Computed values

| Formula | Space group | Functional | Result |
|---|---|---|---|
| intermetallic HfWMn<sub>2</sub> | Fm-3m | r2SCAN meta-GGA | mean Hf Bader volume 12.3 Å^3; mean W Bader volume 17.9 Å^3; mean Mn Bader volume 13.2 Å^3 |
| calcium silver germanide Ca<sub>2</sub>AgGe<sub>2</sub> | C2/m | r2SCAN meta-GGA | mean Ca Bader volume 14.7 Å^3; mean Ag Bader volume 24.7 Å^3; mean Ge Bader volume 30.2 Å^3 |
| Ca3FeAlZr2SiO12 | I-42d | r2SCAN+U | mean Ca Bader volume 11.6 Å^3; mean Fe Bader volume 9.5 Å^3; mean Al Bader volume 3.6 Å^3; mean Zr Bader volume 9.9 Å^3; mean Si Bader volume 2.8 Å^3; mean O Bader volume 14.7 Å^3 |
| TlNbO<sub>8</sub>P<sub>2</sub> | P2<sub>1</sub>/c | r2SCAN meta-GGA | mean Tl Bader volume 30.8 Å^3; mean Nb Bader volume 9.2 Å^3; mean P Bader volume 2.8 Å^3; mean O Bader volume 16.4 Å^3 |
| TiPdZn | P63/mmc | r2SCAN meta-GGA | mean Ti Bader volume 11.0 Å^3; mean Pd Bader volume 19.8 Å^3; mean Zn Bader volume 13.5 Å^3 |
| strontium nickel tin arsenide SrNiSnAs | Cmcm | r2SCAN meta-GGA | mean Sr Bader volume 18.9 Å^3; mean Ni Bader volume 17.0 Å^3; mean Sn Bader volume 24.1 Å^3; mean As Bader volume 27.7 Å^3 |
| FeNi4 | Immm | r2SCAN meta-GGA | mean Fe Bader volume 10.3 Å^3; mean Ni Bader volume 10.9 Å^3 |
| strontium silver oxide Sr<sub>3</sub>Ag<sub>2</sub>O<sub>5</sub> | Immm | r2SCAN meta-GGA | mean Ag Bader volume 16.8 Å^3; mean Sr Bader volume 16.4 Å^3; mean O Bader volume 14.1 Å^3 |
| Y2Co2Al | C2/c | r2SCAN meta-GGA | mean Y Bader volume 16.2 Å^3; mean Co Bader volume 22.3 Å^3; mean Al Bader volume 16.9 Å^3 |
| AmCu<sub>6</sub>O<sub>8</sub>Cl | Fm-3m | r2SCAN+U | mean Cu Bader volume 10.8 Å^3; mean Am Bader volume 14.4 Å^3; mean Cl Bader volume 29.7 Å^3; mean O Bader volume 11.2 Å^3 |
| intermetallic Sr<sub>2</sub>CuSn<sub>6</sub> | Amm2 | r2SCAN meta-GGA | mean Sr Bader volume 20.3 Å^3; mean Cu Bader volume 18.3 Å^3; mean Sn Bader volume 32.7 Å^3 |
| intermetallic TmAuSn | F-43m | r2SCAN meta-GGA | mean Tm Bader volume 16.3 Å^3; mean Au Bader volume 28.3 Å^3; mean Sn Bader volume 27.9 Å^3 |
| FrIF<sub>6</sub> | R-3 | r2SCAN meta-GGA | mean Fr Bader volume 40.8 Å^3; mean I Bader volume 11.9 Å^3; mean F Bader volume 17.6 Å^3 |
| C<sub>12</sub>H<sub>18</sub>N<sub>2</sub>O<sub>4</sub> | P2<sub>1</sub> | r2SCAN+rVV10 | mean C Bader volume 7.6 Å^3; mean H Bader volume 6.3 Å^3; mean O Bader volume 15.7 Å^3; mean N Bader volume 11.3 Å^3 |
| Y<sub>6</sub>GeSe<sub>4</sub> | Cmcm | r2SCAN+rVV10 | mean Y Bader volume 18.2 Å^3; mean Ge Bader volume 38.1 Å^3; mean Se Bader volume 31.0 Å^3 |
| intermetallic Na<sub>3</sub>Ag<sub>2</sub>Sn<sub>4</sub> | C2/m | r2SCAN meta-GGA | mean Na Bader volume 9.8 Å^3; mean Ag Bader volume 29.8 Å^3; mean Sn Bader volume 34.4 Å^3 |
| C13H8AuN3S2 | C2 | r2SCAN+rVV10 | mean Au Bader volume 19.9 Å^3; mean C Bader volume 10.8 Å^3; mean N Bader volume 17.3 Å^3; mean H Bader volume 6.0 Å^3; mean S Bader volume 28.4 Å^3 |
| thallium uranium tantalum oxide Tl<sub>2</sub>U<sub>3</sub>TaO<sub>12</sub> | P-1 | r2SCAN+U | mean Tl Bader volume 36.8 Å^3; mean U Bader volume 14.8 Å^3; mean Ta Bader volume 9.0 Å^3; mean O Bader volume 16.4 Å^3 |
| intermetallic Y<sub>3</sub>Co<sub>2</sub>Sn<sub>4</sub> | C2/m | r2SCAN meta-GGA | mean Y Bader volume 17.1 Å^3; mean Co Bader volume 16.8 Å^3; mean Sn Bader volume 30.2 Å^3 |
| rubidium phosphide Rb<sub>2</sub>P<sub>3</sub> | Fmmm | r2SCAN+rVV10 | mean Rb Bader volume 29.4 Å^3; mean P Bader volume 31.9 Å^3 |
| sodium orthoantimonate (Na<sub>3</sub>SbO<sub>4</sub>) | P2/c | r2SCAN meta-GGA | mean Na Bader volume 8.0 Å^3; mean Sb Bader volume 9.5 Å^3; mean O Bader volume 15.8 Å^3 |
| dysprosium antimonide Dy<sub>5</sub>Sb<sub>3</sub> | P6<sub>3</sub>/mcm | r2SCAN+rVV10 | mean Dy Bader volume 21.1 Å^3; mean Sb Bader volume 36.4 Å^3 |
| C<sub>24</sub>H<sub>22</sub>Mn<sub>3</sub>N<sub>28</sub> | C2 | r2SCAN+rVV10 | mean Mn Bader volume 10.1 Å^3; mean C Bader volume 10.4 Å^3; mean N Bader volume 14.2 Å^3; mean H Bader volume 5.5 Å^3 |
| VMnPd14 | P4/mmm | r2SCAN meta-GGA | mean V Bader volume 9.9 Å^3; mean Mn Bader volume 10.5 Å^3; mean Pd Bader volume 15.4 Å^3 |
| K3FeO4 | Pnma | r2SCAN+U | mean K Bader volume 18.9 Å^3; mean Fe Bader volume 8.3 Å^3; mean O Bader volume 17.4 Å^3 |
| intermetallic LaNiBi<sub>2</sub> | P4/nmm | r2SCAN+rVV10 | mean La Bader volume 23.1 Å^3; mean Ni Bader volume 15.4 Å^3; mean Bi Bader volume 32.5 Å^3 |
| calcium iridium phosphide Ca<sub>4</sub>Ir<sub>8</sub>P<sub>7</sub> | P2<sub>1</sub>/m | r2SCAN meta-GGA | mean Ca Bader volume 12.4 Å^3; mean Ir Bader volume 20.1 Å^3; mean P Bader volume 15.7 Å^3 |
| barium rhodium oxide BaRh<sub>4</sub>O<sub>8</sub> | R-3m | r2SCAN meta-GGA | mean Ba Bader volume 27.0 Å^3; mean Rh Bader volume 11.9 Å^3; mean O Bader volume 13.1 Å^3 |
| URb<sub>2</sub>I<sub>2</sub>Br<sub>4</sub> | C2/m | r2SCAN+U | mean Rb Bader volume 31.8 Å^3; mean U Bader volume 20.6 Å^3; mean I Bader volume 54.9 Å^3; mean Br Bader volume 43.3 Å^3 |
| cesium silver gold phosphide Cs<sub>4</sub>AgAuP<sub>2</sub> | C2/m | r2SCAN+rVV10 | mean Cs Bader volume 36.0 Å^3; mean Ag Bader volume 27.2 Å^3; mean Au Bader volume 31.0 Å^3; mean P Bader volume 33.2 Å^3 |
| intermetallic Li<sub>7</sub>Pb<sub>2</sub> | P-3m1 | r2SCAN meta-GGA | mean Li Bader volume 4.2 Å^3; mean Pb Bader volume 68.4 Å^3 |
| intermetallic Y<sub>4</sub>PtZn<sub>2</sub>Al | R-3m | r2SCAN meta-GGA | mean Y Bader volume 16.6 Å^3; mean Pt Bader volume 33.7 Å^3; mean Zn Bader volume 24.8 Å^3; mean Al Bader volume 29.2 Å^3 |